{"formula": "Cd7HgS2Se6", "sg": "P3m1", "case": "neutral Hg-on-S antisite (next to 3 Cd and 1 Hg), 32-atom cell, from the pure elements", "xc": "GAM", "remark": "doubtful: it includes the strain energy of another functional's geometry", "formation energy [eV]": 3.41}
{"formula": "In4PSb3", "sg": "R3m", "case": "neutral native antimony interstitial, 32-atom simulation cell, with respect to the elemental phases", "xc": "r2SCAN+SOC", "remark": "doubtful: it includes the strain energy of another functional's geometry", "formation energy [eV]": 2.30}
{"formula": "Cs3PdH5", "sg": "P4/mbm", "case": "neutral H vacancy (1-fold site), 36-atom cell, from the pure elements", "xc": "HSE06", "remark": "doubtful: it includes the strain energy of another functional's geometry", "formation energy [eV]": 1.14}
{"formula": "Ti2WNbO8", "sg": "Cmm2", "case": "neutral titanium vacancy defect (site 1 of 2), 24-atom simulation cell, with respect to the elemental phases", "xc": "HSE06", "remark": "doubtful: it includes the strain energy of another functional's geometry", "formation energy [eV]": 3.21}
{"formula": "Ca4Sr3", "sg": "I4/mmm", "case": "neutral strontium vacancy defect (next to 6 Ca and 8 Sr), supercell size: 35 atoms, chemical potential limit: Ca-rich", "xc": "PBEsol", "formation energy [eV]": 0.97}
{"formula": "SnGaInAu3", "sg": "P2_1/m", "case": "neutral tin vacancy defect, 24-atom simulation cell, with respect to the elemental phases", "xc": "PBEsol", "formation energy [eV]": 1.20}
{"formula": "Ca2Rh3Zn", "sg": "R-3m", "case": "neutral Rh vacancy, 24-atom cell, from the pure elements", "xc": "r2SCAN+SOC", "formation energy [eV]": 1.43}
{"formula": "Sc6ZnBi2", "sg": "P-62m", "case": "neutral H interstitial, 27-atom cell, from the pure elements", "xc": "MACE-MPA-0 (machine-learned potential)", "formation energy [eV]": -0.89}
{"formula": "Pb2InI5", "sg": "Fmmm", "case": "neutral lead vacancy defect (site 2 of 2), 32-atom simulation cell, with respect to the elemental phases", "xc": "PET-OMAD-S (machine-learned potential)", "remark": "doubtful: the cell's symmetry or starting geometry may have kept it from a lower structure", "formation energy [eV]": 1.89}
{"formula": "Cd2PbTe3", "sg": "P1", "case": "neutral lead antisite on the cadmium site (site 1 of 4), 36-atom simulation cell, with respect to the elemental phases", "xc": "LDA", "remark": "doubtful: it includes the strain energy of another functional's geometry", "formation energy [eV]": 0.15}
{"formula": "Al9MoNbTa", "sg": "Cm", "case": "neutral aluminum vacancy defect (next to 8 Al, 1 Mo and 3 Nb), 36-atom simulation cell, with respect to the elemental phases", "xc": "r2SCAN+rVV10", "remark": "doubtful: it includes the strain energy of another functional's geometry", "formation energy [eV]": 2.07}
{"formula": "V3Ti4C2N5", "sg": "P-1", "case": "neutral vanadium vacancy defect (next to 2 C and 4 N), 28-atom simulation cell, with respect to the elemental phases", "xc": "PET-MAD-S 1.6 (machine-learned potential)", "formation energy [eV]": 2.71}
{"formula": "WTaSe4", "sg": "Pmma", "case": "neutral tungsten antisite on the selenium site (next to 2 Ta and 1 W), 24-atom simulation cell, with respect to the elemental phases", "xc": "r2SCAN", "remark": "doubtful: it includes the strain energy of another functional's geometry", "formation energy [eV]": 4.62}
{"formula": "Zn4HgS4Se", "sg": "Cm", "case": "neutral sulfur vacancy defect (site 1 of 4), 30-atom simulation cell, with respect to the elemental phases", "xc": "PBEsol", "formation energy [eV]": 3.62}
{"formula": "Ti6In2N", "sg": "P-3m1", "case": "neutral O interstitial, 27-atom cell, from the pure elements", "xc": "r2SCAN+D3(BJ)-ATM", "formation energy [eV]": -3.73}
{"formula": "MoTiSe3Te", "sg": "P3m1", "case": "neutral tellurium antisite on the selenium site (site 3 of 3), 24-atom simulation cell, with respect to the elemental phases", "xc": "r2SCAN+D3(BJ)", "formation energy [eV]": 0.79}
{"formula": "MgCdZn2O4", "sg": "Pmm2", "case": "neutral Zn vacancy, 32-atom cell, from the pure elements", "xc": "TM", "remark": "doubtful: it includes the strain energy of another functional's geometry", "formation energy [eV]": 5.78}
{"formula": "In3PtBa", "sg": "P4/nmm", "case": "neutral indium vacancy defect (next to 4 Pt), 30-atom simulation cell, with respect to the elemental phases", "xc": "r2SCAN", "formation energy [eV]": 2.16}
{"formula": "Zn2CdO3", "sg": "Cc", "case": "neutral oxygen vacancy defect (site 2 of 3), 36-atom simulation cell, with respect to the elemental phases", "xc": "HSE06", "remark": "doubtful: it includes the strain energy of another functional's geometry", "formation energy [eV]": 3.42}
{"formula": "cobalt(II) fluorosulfate (CoS2O6F2)", "sg": "P-3", "case": "neutral fluorine vacancy defect, 33-atom simulation cell, with respect to the elemental phases", "xc": "r2SCAN", "remark": "doubtful: it includes the strain energy of another functional's geometry", "formation energy [eV]": 3.93}
{"formula": "Ga2ZnSSe3", "sg": "P1", "case": "neutral selenium vacancy defect (site 2 of 3), 35-atom simulation cell, with respect to the elemental phases", "xc": "PET-OMat-S (machine-learned potential)", "formation energy [eV]": 2.37}
{"formula": "In6GaTe4Se3", "sg": "Cm", "case": "neutral Se-on-Te antisite (site 2 of 4), 42-atom cell, from the pure elements", "xc": "PBEsol", "formation energy [eV]": -0.27}
{"formula": "Zn3Hg2MgTe6", "sg": "P3m1", "case": "neutral zinc vacancy defect (site 3 of 3), 48-atom simulation cell, with respect to the elemental phases", "xc": "WC", "remark": "doubtful: it includes the strain energy of another functional's geometry", "formation energy [eV]": 1.91}
{"formula": "SnGe4Se3Te2", "sg": "Cm", "case": "neutral Sn-on-Te antisite (3-fold site), 30-atom cell, from the pure elements", "xc": "OFR2", "remark": "doubtful: it includes the strain energy of another functional's geometry", "formation energy [eV]": 1.25}